Simulation summary

crystal & case & method & remark & shift of the onset of the O K-edge absorption (relative to the same atom without the defect, mean over the 6 sites where it's bonded to 1 In, 1 Ga and 1 Zn) [eV] & shift of the onset of the O K-edge absorption (relative to the same atom without the defect, mean over the 9 sites where it's bonded to 1 In, 1 Ga and 2 Zn) [eV] & shift of the onset of the O K-edge absorption (relative to the same atom without the defect, mean over the 3 sites where it's bonded to 1 In and 2 Zn) [eV] & shift of the centroid of the O K-edge absorption (relative to the same atom without the defect, mean over 64 sites) [eV] & shift of the centroid of the O K-edge absorption (relative to the same atom without the defect, lowest of 64 sites) [eV] & shift of the centroid of the O K-edge absorption (relative to the same atom without the defect, highest of 64 sites) [eV] \\
\hline
amorphous InGaZnO4 & O atom (of those within 4 Å) whose 1s level changes most at an O vacancy (charge +2) & r2SCAN with a full core hole & such values missed their lab check; a learned potential made the glass; some sites include a lasting rearrangement of the glass & -0.18 & 0.11 & -0.04 & -0.10 & -0.75 & 0.60 \\